Simulation summary

formula & symmetry & theory & result \\
\hline
Hf3CrPt12 & P4/mmm & DFT (r2SCAN) & hafnium 5d occupation number per atom 2.9; hafnium 5d band centre (filled states only, Fermi level at zero) -4.02 eV; chromium 3d occupation number per atom 4.9; chromium 3d band centre (filled states only, Fermi level at zero) -1.72 eV; platinum 5d occupation number per atom 8.9; platinum 5d band centre (filled states only, Fermi level at zero) -3.70 eV \\
NH$_4$Gd(C$_2$O$_4$)$_2$·H$_2$O & P2/c & r2SCAN+rVV10 & gadolinium 4f occupation number per atom 7.0; VBM-referenced center of mass of the occupied Gd 4f partial DOS -2.23 eV; carbon 2p occupation number per atom 1.9; VBM-referenced center of mass of the occupied C 2p partial DOS -6.26 eV; oxygen 2p occupation number per atom 4.7; VBM-referenced center of mass of the occupied O 2p partial DOS -3.24 eV \\
YTeSe & Immm & r2SCAN+rVV10 & yttrium 4d occupation number per atom 1.9; tellurium 5s occupation number per atom 1.8; tellurium 5s band centre (filled states only, Fermi level at zero) -11.02 eV; tellurium 5p occupation number per atom 4.3; tellurium 5p band centre (filled states only, Fermi level at zero) -2.55 eV; selenium 4p occupation number per atom 4.7 \\
TiAg4Zn5 & P4/mmm & DFT (r2SCAN) & titanium 3d occupation number per atom 3.2; titanium 3d band centre (filled states only, Fermi level at zero) -1.56 eV; silver 4d occupation number per atom 9.9; silver 4d band centre (filled states only, Fermi level at zero) -5.35 eV; zinc 3d occupation number per atom 10; zinc 3d band centre (filled states only, Fermi level at zero) -7.69 eV \\
C$_6$H$_5$F & P4$_3$2$_1$2 & r2SCAN+rVV10 & carbon 2p occupation number per atom 2.8; VBM-referenced center of mass of the occupied C 2p partial DOS -4.16 eV; hydrogen 1s occupation number per atom 0.7; VBM-referenced center of mass of the occupied H 1s partial DOS -5.28 eV; fluorine 2p occupation number per atom 5.3; VBM-referenced center of mass of the occupied F 2p partial DOS -5.48 eV \\
Be$_{13}$Ce & Fm$\bar{3}$c & DFT (r2SCAN) & cerium 5d occupation number per atom 2.4; cerium 5d band centre (filled states only, Fermi level at zero) -2.52 eV; cerium 4f occupation number per atom 0.9; cerium 4f band centre (filled states only, Fermi level at zero) -0.39 eV \\
C$_5$H$_9$N$_9$ & P2$_1$/m & r2SCAN+rVV10 & carbon 2p occupation number per atom 2.7; VBM-referenced center of mass of the occupied C 2p partial DOS -5.82 eV; hydrogen 1s occupation number per atom 0.7; VBM-referenced center of mass of the occupied H 1s partial DOS -5.69 eV; nitrogen 2p occupation number per atom 3.0; VBM-referenced center of mass of the occupied N 2p partial DOS -4.66 eV \\
C$_{20}$H$_{14}$CdO$_{10}$ & P$\bar{1}$ & r2SCAN+rVV10 & cadmium 4d occupation number per atom 10; VBM-referenced center of mass of the occupied Cd 4d partial DOS -6.00 eV; hydrogen 1s occupation number per atom 0.6; VBM-referenced center of mass of the occupied H 1s partial DOS -5.81 eV; carbon 2p occupation number per atom 2.6; VBM-referenced center of mass of the occupied C 2p partial DOS -4.93 eV \\
GaNbTaB & P$\bar{3}$m1 & DFT (r2SCAN) & gallium 4p occupation number per atom 2.1; gallium 4p band centre (filled states only, Fermi level at zero) -2.68 eV; boron 2p occupation number per atom 2.5; boron 2p band centre (filled states only, Fermi level at zero) -3.12 eV \\
BaAuGe3 & I4mm & DFT (r2SCAN) & barium 5p occupation number per atom 6.0; barium 5p band centre (filled states only, Fermi level at zero) -13.81 eV; gold 5d occupation number per atom 9.6; gold 5d band centre (filled states only, Fermi level at zero) -5.33 eV; germanium 4s occupation number per atom 1.6; germanium 4s band centre (filled states only, Fermi level at zero) -8.34 eV \\
CuPd$_{14}$Ti & P4/mmm & DFT (r2SCAN) & titanium 3d occupation number per atom 2.6; titanium 3d band centre (filled states only, Fermi level at zero) -2.73 eV; palladium 4d occupation number per atom 9.3; palladium 4d band centre (filled states only, Fermi level at zero) -2.64 eV; copper 3d occupation number per atom 9.8; copper 3d band centre (filled states only, Fermi level at zero) -2.03 eV \\
AgCu$_7$ & P4/mmm & DFT (r2SCAN) & copper 3d occupation number per atom 9.8; copper 3d band centre (filled states only, Fermi level at zero) -2.94 eV; silver 4d occupation number per atom 9.8; silver 4d band centre (filled states only, Fermi level at zero) -5.29 eV \\
AlPd$_4$Y$_5$ & P4/mmm & DFT (r2SCAN) & yttrium 4d occupation number per atom 2.0; yttrium 4d band centre (filled states only, Fermi level at zero) -2.32 eV; palladium 4d occupation number per atom 9.3; palladium 4d band centre (filled states only, Fermi level at zero) -3.38 eV; aluminum 3p occupation number per atom 2.3; aluminum 3p band centre (filled states only, Fermi level at zero) -1.95 eV \\
Ni2InSn & Pmmn & DFT (r2SCAN) & nickel 3d occupation number per atom 8.9; nickel 3d band centre (filled states only, Fermi level at zero) -1.81 eV; indium 5s occupation number per atom 1.3; indium 5s band centre (filled states only, Fermi level at zero) -5.38 eV; indium 5p occupation number per atom 2.1; indium 5p band centre (filled states only, Fermi level at zero) -3.22 eV \\
Zr$_3$TeCl$_7$ & P3m1 & r2SCAN+rVV10 & zirconium 4d occupation number per atom 2.7; tellurium 5s occupation number per atom 1.8; VBM-referenced center of mass of the occupied Te 5s partial DOS -10.89 eV; tellurium 5p occupation number per atom 4.3; VBM-referenced center of mass of the occupied Te 5p partial DOS -2.24 eV; chlorine 3p occupation number per atom 5.4 \\
Pd$_4$BaAs$_3$ & P4/mmm & DFT (r2SCAN) & barium 5p occupation number per atom 6.0; barium 5p band centre (filled states only, Fermi level at zero) -13.96 eV; palladium 4d occupation number per atom 9.2; palladium 4d band centre (filled states only, Fermi level at zero) -3.40 eV; arsenic 4s occupation number per atom 1.7; arsenic 4s band centre (filled states only, Fermi level at zero) -11.43 eV \\
Sr3Fe2SnO9 & P-3m1 & r2SCAN+U & oxygen 2p occupation number per atom 5.1; oxygen 2p band centre (filled states only, Fermi level at zero) -2.33 eV \\
GaKBr$_3$ & P2$_1$/m & r2SCAN+rVV10 & potassium 3p occupation number per atom 6.0; VBM-referenced center of mass of the occupied K 3p partial DOS -12.19 eV; gallium 4s occupation number per atom 1.1; VBM-referenced center of mass of the occupied Ga 4s partial DOS -5.78 eV; gallium 4p occupation number per atom 1.6; bromine 4p occupation number per atom 5.4 \\
Al$_2$Nb$_2$Ta & P4/mbm & DFT (r2SCAN) & tantalum 5d occupation number per atom 3.8; tantalum 5d band centre (filled states only, Fermi level at zero) -1.69 eV; niobium 4d occupation number per atom 4.4; niobium 4d band centre (filled states only, Fermi level at zero) -1.85 eV; aluminum 3p occupation number per atom 2.2; aluminum 3p band centre (filled states only, Fermi level at zero) -2.65 eV \\
AlGaSc$_2$ & Pmma & DFT (r2SCAN) & aluminum 3p occupation number per atom 2.3; aluminum 3p band centre (filled states only, Fermi level at zero) -2.83 eV \\
IrRbTe$_2$ & R$\bar{3}$m & r2SCAN+rVV10 & tellurium 5p occupation number per atom 4.4; VBM-referenced center of mass of the occupied Te 5p partial DOS -3.08 eV \\
RbTlS$_2$O$_8$ & R32 & DFT (r2SCAN) & rubidium 4p occupation number per atom 6.0; VBM-referenced center of mass of the occupied Rb 4p partial DOS -7.85 eV; thallium 6s occupation number per atom 0.7; VBM-referenced center of mass of the occupied Tl 6s partial DOS -6.55 eV; thallium 6p occupation number per atom 0.7; VBM-referenced center of mass of the occupied Tl 6p partial DOS -5.52 eV \\
Rh$_3$Zn$_3$O$_8$ & R$\bar{3}$m & DFT (r2SCAN) & zinc 3d occupation number per atom 9.9; zinc 3d band centre (filled states only, Fermi level at zero) -5.53 eV; rhodium 4d occupation number per atom 7.2; rhodium 4d band centre (filled states only, Fermi level at zero) -2.56 eV; oxygen 2p occupation number per atom 5.0; oxygen 2p band centre (filled states only, Fermi level at zero) -4.43 eV \\
In$_2$PbCl$_4$ & Pbam & r2SCAN+rVV10 & chlorine 3p occupation number per atom 5.4; VBM-referenced center of mass of the occupied Cl 3p partial DOS -3.02 eV \\